formula, symmetry, case, functional, remark, result
decomposition of adsorbed MoOCl4 to adsorbed MoCl4 and adsorbed O on silicon-terminated tetragonal MoSi2(112) with 12.1 preadsorbed oxygen atoms per square nanometer, -, lateral cell area: 1.24 nm², optB88-vdW//rev-vdW-DF2, "the same calculation in rev-vdW-DF2 missed its lab check on clean surfaces' barriers; the layer has a lower arrangement that the search missed; the barrier may be too high, as the path starts above the reactants' lowest state; the surface itself rearranges; may include a further rebuilding of the surface; it binds differently on the clean surface; the clean surface's value is doubtful", "TS energy shift, covered minus clean surface, gas-referenced 3.38 eV"
amorphous ZrF4 (a-ZrF4), -, "reaction Zr* + 4 F* + Hacac(g) → Zr vacancy + ZrF3(acac)(g) + HF(g) at a top Zr atom (originally bonded to 6 F), A = 1.39 nm² per surface cell", rev-vdW-DF2//r2SCAN+rVV10, r2SCAN+rVV10 missed its lab check on which materials etch; one site of one small amorphous model, net reaction energy per atom removed 2.27 eV
bare Ru(0001), -, "Si atom (in CH3Cl2Si; bonded to C and 2 Cl, and to Ru of the surface) of reacted SiMeCl3 (split into CH3Cl2Si (on Ru) and Cl (on Ru)), coverage 0.99 per nm²", r2SCAN ΔSCF on r2SCAN+rVV10 geometries, not checked against measurements; other products may be lower, "core-level Si 2p3/2 binding-energy shift (relative to Si bonded to C and 3 Cl in gaseous SiMeCl3, after adding the adsorbate-free surface's work function) -3.26 eV; initial-state part of the Si 2p3/2 shift (relative to Si bonded to C and 3 Cl in gaseous SiMeCl3, after adding the adsorbate-free surface's work function) -0.44 eV; final-state (screening) part of the Si 2p3/2 shift (relative to Si bonded to C and 3 Cl in gaseous SiMeCl3, after adding the adsorbate-free surface's work function) -2.82 eV"
Zn2SiO4 in non-crystalline form, -, "reaction Si-O + H2O → Si-OH + H-O of one molecule with one Si-O bond, for one 1.62 Å Si–O bond chosen for a low-energy transition state, attacked Si bonded to 4 O, leaving O bonded to 1 Si and 2 Zn at 95° and 142° to that bond", PBE0-D3(BJ) on r2SCAN+rVV10 geometries, "barely checked against measurements; a learned potential made the glass; other bonds change too; probably about 0.2 eV too low, to judge by coupled cluster on molecules; the search is unsure in glasses with a metal; includes the molecule's move from another atom, where it may react more easily; the attacked bond doesn't fully break", activation energy relative to the molecule's lowest-energy state next to the bond 0.71 eV
clean Co(0001), -, "ordered monolayer of the sulfonic acid C4H10O3S (R-SO3H → RSO3* + ½ H2, R = butyl)", r2SCAN+rVV10 on rev-vdW-DF2 geometries, "not checked against measurements; a small difference, which magnifies errors", "incremental reaction energy per added molecule (3.17 → 3.81 nm⁻², negative if exothermic) -1.0 eV; incremental reaction energy per added molecule (3.81 → 4.76 nm⁻², negative if exothermic) -2.0 eV"
GeH4 adsorbate on the clean (111) surface of rhodium, -, "coverage 1.01 per nm², reacted: split into GeH (on Rh) and 3 × H (on Rh), 3 Ge-H bonds opened", vdW-DF2, the same calculation in r2SCAN+rVV10 missed its lab check, "energy of reactive adsorption from the gas phase, negative for exothermic adsorption -2.27 eV"
α-quartz silica, -, "Zn_{Si} center, total spin moment of 2 μB in the +2 charge state and 1 μB in the +1 charge state", DFT (r2SCAN), it has rearranged away from the named sites; the same atoms are lower as another defect; the spin is unsure; one charge would lose its carrier to a band; such values missed their lab check, effective harmonic phonon energy of the q = +2 potential energy curve in the +2/+1 configuration coordinate diagram 21 meV; energy released on relaxing charge state +1 from the equilibrium geometry of charge state +2 to its own 1.03 eV; dimensionless Huang–Rhys coupling constant S for the defect relaxing in charge state +1 from its charge +2 geometry 32; effective harmonic phonon energy of the q = +1 potential energy curve in the +2/+1 configuration coordinate diagram 24 meV
Si-N bond scission by aqueous HCl in Si(NHSiH3)2F-NHSiH3 (a model cluster for Si3N4), -, "associative mechanism, 3 additional explicit waters, preformed etchant complex at 1 mol/L", ωB97M-V/C-PCM//B3LYP-D4, this method missed its lab check, "G(reactant complex) − G(separated reactants) at 25 °C 34.8 kJ/mol; Gibbs free energy of the first transition state (Si-Cl bond formation) relative to the separated reactants at 25 °C 32.8 kJ/mol; Gibbs free energy of the intermediate (adduct) relative to the separated reactants at 25 °C 26.0 kJ/mol; ΔG_TS2 relative to the free reactants (Si-N breaking, T = 25 °C) 47.7 kJ/mol; Gibbs free energy of the product complex relative to the separated reactants at 25 °C 0.5 kJ/mol"
gas-phase dissociative ionization e⁻ + HfCp(NH2)3 → Hf(NH2)3⁺ + Cp + 2 e⁻, -, -, B2GP-PLYP-D3(BJ)//ωB97X-D3(BJ), not checked against measurements, thermochemical threshold Eth(0 K) 10.28 eV
"V_O filled by two H in amorphous In-Ga-Zn-O, In:Ga:Zn = 4:1:1", -, -, hybrid DFT (HSE06), a learned potential made the glass; not checked against measurements, "σ over sites of the H insertion energy per atom, from H2 gas into the vacancy, empty charge state +2, filled charge state 0, EF = CBM 0.33 eV"
amorphous Al2O3 surface with an OH density of 7.2 nm⁻², -, "reaction [C6H13S]* + MoO2Cl2 → Cl* + [C6H13S]MoO2Cl at a full inhibitor layer of hexanethiol (bound by HexSH + OH* → C6H13S* + H2O; 4.5 per nm²), slab cell with a surface area of 1.11 nm²", optB88-vdW//r2SCAN+rVV10, not checked against measurements; one patch of a glass that a learned potential made; the separated products may be too high; the slab has a lower form, "reaction energy to the fully separated products, referenced to the separated reactants 0.47 eV"
SiCl2* dissociation to SiCl* + Cl* on Ni-terminated δ-Ni2Si(100) (cell axes ordered b < a < c), -, -, rev-vdW-DF2, not checked against measurements, "energy change of the surface reaction, each species adsorbed on its own -0.13 eV"
an extra In atom in amorphous SiO2 of low density, -, "charge +2, mean over cells' lowest sites", DFT (r2SCAN), this method missed its lab check; the glass is a bond-switching model, "d_min(In–X), X = any neighbouring atom 2.25 Å"
bare (111) surface of Cu2O, -, "ordered monolayer of the amine C10H6F17N (R-NH2 → RNH2*, R = 1H,1H,2H,2H-perfluorodecyl), 3.23 × 10¹⁴ molecules/cm², 1 per cell", rev-vdW-DF2, this kind of calculation missed its lab check; such changes were mostly too negative; a non-stoichiometric surface may be more stable; includes a rearrangement of the surface, coating-induced vacuum level shift without band bending -1.77 eV
gas-phase dissociation GaMe(nBu) → GaMe + nBu, -, -, r2SCAN-D4//ωB97X-D3(BJ), not checked against measurements, energy required to break the bond at T = 0 K 1.25 eV
a-In–Ga–Zn–O with cation ratio In:Ga:Zn = 1:3:6, -, "Zn atom (bonded to 4 O; 2.69 Å from the defect) at interstitial H (charge +1; as a hydroxyl; nearest metals Zn at 2.4 Å, Zn at 2.5 Å, Zn at 2.7 Å, Ga at 2.9 Å and In at 2.9 Å)", LAK on r2SCAN geometries, "such values missed their lab check; a learned potential made the glass; the sign means little, as η is near 1", zinc-67 quadrupolar coupling C_Q 13.0 MHz
monoclinic hafnium oxide, P21/c, "Co_{i} center, charge +1, spin 1, about Ci symmetry, nucleus: Co with 4 O at 2.00 to 2.04 Å and 2 Hf at 2.48 Å, part of the defect and with the most spin", r2SCAN on HSE06 geometries, not checked against measurements, ⁵⁹Co nuclear quadrupole coupling constant 166 MHz
gas-phase dissociative electron attachment e⁻ + Zr(NEt2) → Zr + NEt2⁻, -, -, r2SCAN-D4//ωB97X-D3(BJ), not checked against measurements; a ground state's spin is unsure; an atom's spin-orbit lowering may be too small, thermochemical threshold Eth(0 K) 2.76 eV
MgAuGa, P-62m, r²SCAN geometry, r2SCAN with spin–orbit coupling, -, areal ballistic conductance for transport normal to the (0001) plane 0.503 ×10¹⁵ S/m²; areal ballistic conductance for transport normal to the (10-10) plane 0.440 ×10¹⁵ S/m²; areal ballistic conductance for transport normal to the (11-20) plane 0.439 ×10¹⁵ S/m²; areal ballistic conductance for transport normal to the (10-11) plane 0.526 ×10¹⁵ S/m²
gas-phase protolysis Ru(EtCp)(dmpd) + HCl → Ru(dmpd)Cl + EtCpH, -, "EtCpH: 1-ethylcyclopentadiene, dmpd: 2,4-dimethylpentadienyl", transition-state theory with Eckart tunneling on r2SCAN-D4//ωB97X-D3(BJ), the same calculation in ωB97M-V missed its lab check on rates, log10 of the high-pressure-limit rate constant (cm³ molecule⁻¹ s⁻¹) at 100 °C -26.5; log10 of the high-pressure-limit rate constant (cm³ molecule⁻¹ s⁻¹) at 200 °C -23.8; log10 of the high-pressure-limit rate constant (cm³ molecule⁻¹ s⁻¹) at 300 °C -22.0; log10 of the high-pressure-limit rate constant (cm³ molecule⁻¹ s⁻¹) at 400 °C -20.8
WO(C2H5)Cl3* → WOCl3* + C2H5* on W(110), -, -, rev-vdW-DF2, "this method missed its lab check; a lower path, on which other bonds change too, may exist; only an estimate, as no saddle converged", barrier height from the adsorbed reactant to the transition state 1.02 eV
rutile TiO2 with 2 Ga for Ti and 1 O vacancy in 8 formula units, -, "lowest arrangement found, (110) film at +2% biaxial strain, space group P1, the ideal rutile cell's axes a ≤ b", DFT (LDA), the same calculation in PBEsol on the r2SCAN+rVV10 structure missed its lab check; for one orientation of the dopants, ε∞ along a 5.81; clamped-ion permittivity along the b axis 6.02; clamped-ion dielectric constant in the c direction 6.95
the gas-phase reaction TiCl4(CO) → TiCl4 + CO, -, -, r2SCAN-D4//PBE0-D3(BJ), not checked against measurements, BDE_298 4.9 kJ/mol
gas-phase reaction MoO2I2 + CH3OH → MoO2(CH3O)I + HI, -, -, ωB97X-D3(BJ), -, length of the newly formed Mo–O bond in the first product 1.84 Å; MBO of the newly formed Mo–O bond in product 1 0.95; Hirshfeld charge of Mo in the first product 0.88 e; H–I internuclear separation for the new bond in the second-listed product 1.61 Å; MBO of the newly formed H–I bond in product 2 0.99